According to r2SCAN+rVV10, a free-standing ZrO2 slab (parent phase: polar orthorhombic Pca21, orientation: (001), cation layers: 6) (polar axis c, with 4 H2O taken up on each face and 1 × (H⁺ taken off on the positive face and H⁺ added on the negative face) per 27 Å² cell) (remark: not checked against measurements) has a mean Bader charge of H2O bound to no cations (at the polarization's negative face) of 0.01 e, a d_avg(H2O–cation) for 1-coordinate H2O at the negative polar surface of 2.30 angstrom and a mean Bader charge on H2O bonded to 1 cation at the negative polar face of -0.03 e.
At the r2SCAN+rVV10 level, an m-Hf0.5Zr0.5O2 (001) slab in vacuum (P21/c, 6 cation layers) (Hf and Zr in alternate planes, with 4 H2O taken up on each face per 27 Å² cell) (remark: not checked against measurements; some molecules are loosely bound and turn easily; sensitive to the arrangement of H) shows a mean Bader charge of H2O bound to no cations (at the face with the lower vacuum level) of -0.01 e, a mean bond length of H2O with 1 nearest-neighbour cation at the face of lower vacuum energy of 2.49 angstrom and a mean Bader charge on H2O coordinated to 1 cation on the lower-vacuum-level side of -0.02 e.
At the r2SCAN+rVV10 level, a free-standing HfO2 slab (parent phase: polar orthorhombic Pca21, orientation: (010), cation layers: 6) (polar axis c, with 4 H2O taken up on each face per 26 Å² cell) (remark: not checked against measurements) shows an average net Bader charge of surface H2O not coordinated to any cation of 0.00 e.
At the r2SCAN+rVV10 level, an isolated slab of 8 cation layers cleaved from bulk α-Al2O3 (corundum, R-3c) along the (0001) plane (indexed on a 4.8 × 4.8 × 13.0 Å cell, with 2 H2O taken up on each face per 20 Å² cell) (remark: not checked against measurements) shows an average net Bader charge of surface H2O not coordinated to any cation of 0.00 e.
At the r2SCAN+rVV10 level, a free-standing (010) film of 10 cation layers cut from β (C2/m) Ga2O3 (indexed on a 12.2 × 3.0 × 5.8 Å cell, with 7 H2O taken up on each face per 69 Å² cell) (remark: not checked against measurements) shows an average net Bader charge of surface H2O not coordinated to any cation of 0.00 e, an average M–H2O bond length for surface H2O coordinated to 1 cation of 2.08 angstrom and an average Bader charge per surface H2O with 1 cation neighbor of 0.03 e.